Simulation summary

r²SCAN+rVV10 gives a surface O atom (bonded to Si, and to W of the adsorbate; 0.4 Å below the adsorbate-free surface's top heavy atom) beside the adsorbed product of the step O-H* + O-W(NtBu)2(NMe2)* → (O)2W(NtBu)2* + HNMe2 (earlier: W(NtBu)2(NMe2)2 binds at O-H and loses NMe2 as HNMe2) on amorphous SiO2 with 4.1 OH per nm² (coverage 0.69 per nm²) (remark: one small patch, and a learned potential made the glass; the surface is metastable, as it has a lower form; the product may have lower forms) a r(O-Si) of 1.61 Å and an oxygen–tungsten bond distance to the adsorbate of 1.95 Å.
harmonic transition-state theory on optB88-vdW//rev-vdW-DF2 predicts that the reaction MoO(acac)2(OH)* → MoO2(acac)2* + H* on Mo(110) (acac: acetylacetonate) (remark: the same calculation in rev-vdW-DF2 missed its lab check on barriers; the program warned about an electronic state; a lower minimum than the products' lies just after the saddle) has a log10 of the reverse rate constant in s⁻¹ at 300 °C, per site at unit coverages of -1.5.
scalar-relativistic PBE0 gives an isolated Nb⁰–In⁰ atom pair (lowest state identified, atoms colliding head-on, vs. initial relative kinetic energy) (remark: not checked against measurements) a r_min(E = 1 eV) of 2.132 Å, a r_min(E = 3 eV) of 2.010 Å, a r_min(E = 10 eV) of 1.776 Å, a r_min(E = 30 eV) of 1.505 Å, a r_min(E = 100 eV) of 1.199 Å and a r_min(E = 300 eV) of 0.936 Å.
r²SCAN+rVV10 gives Sr-site-substituted SrTiO3 in the perovskite structure (3 Ba per 4 f.u.) (lowest arrangement found, (110) film at 0% biaxial strain, space group Pm) (remark: not checked against measurements; for one orientation of the dopants) an average length of the bonds to barium of 2.819 Å, a d_min of Ba bonds of 2.751 Å, a Ba-site ECoN of 11.9, a maximum displacement of barium atoms from their ideal sites of 0.09 Å, an average length of the bonds to strontium of 2.781 Å and a d_min of Sr bonds of 2.691 Å.
r²SCAN molecular dynamics gives the recoil ejection of F from the surface of initially bare Cu(111), then modified (added F: 1.5 per nm²) (kick along the outward normal to the F atom, which has 3 F-Cu bonds to the surface and is outermost, 0.66 nm² cell at 0 K) (remark: this method missed its lab check on differences between elements' cohesive energies; may be off, as the trajectory didn't conserve energy well; the fragment may still share charge with the slab where its flight was stopped) a threshold recoil energy of 4.25 eV and a ratio of threshold recoil energy to frozen-atom removal energy of 1.02.
r²SCAN+rVV10 predicts that the reaction Hf(MeCp)2Me(OMe) → Hf(MeCp)2(OMe)* + Me* (Hf(MeCp)2Me(OMe) = methoxo(methyl)bis(methylcyclopentadienyl)hafnium) at a full inhibitor layer of acetic acid (bound by AcOH → C2H3O2* + ½ H2; 7.4 per nm²), less one molecule per cell, on bare (110) face of tungsten (1.48 nm² supercell) (remark: not checked against measurements; from a constrained structure, not a true saddle; the inhibitors move aside, over an unknown barrier) has a transition-state energy relative to the separated reactants of 3.47 eV, a barrier height measured from the adsorbed state of 4.02 eV and an increase in TS energy caused by the inhibitor, relative to the uninhibited surface, each at its best site of 6.55 eV.
HSE predicts that an aluminum vacancy in aluminum nitride (AlN) (lowest-energy structure taken separately for each charge) (remark: not checked against measurements) has a change in defect formation energy at -1.5% volumetric strain under hydrostatic deformation, charge state -3, Fermi level at the VBM of 129 meV, a change in defect formation energy at +1.5% volumetric strain under hydrostatic deformation, charge state -3, Fermi level at the VBM of -145 meV, a strain-induced shift in formation energy under -2% in-plane biaxial strain on (001), q = -3, EF = E_VBM of 910 meV, a strain-induced shift in formation energy under +2% in-plane biaxial strain on (001), q = -3, EF = E_VBM of -1072 meV, a formation enthalpy change of the defect in charge state -3 with uniaxial loading along [100] to -1% strain, preferred orientation, Fermi energy at the valence-band edge of 182 meV and a formation enthalpy change of the defect in charge state -3 with uniaxial loading along [100] to +1% strain, preferred orientation, Fermi energy at the valence-band edge of -194 meV.
harmonic transition-state theory on optB88-vdW//rev-vdW-DF2 gives the dissociation of adsorbed CH3CH2O into adsorbed CH3CHO and H on Co(0001) (remark: the same calculation in rev-vdW-DF2 missed its lab check on barriers) a log10(kf/s⁻¹) at 200 °C of 4.3, a log10(kf/s⁻¹) at 300 °C of 5.8, a log10(kf/s⁻¹) at 400 °C of 6.9 and a log10 of the reverse rate constant in s⁻¹ at 300 °C, per site at unit coverages of 8.3.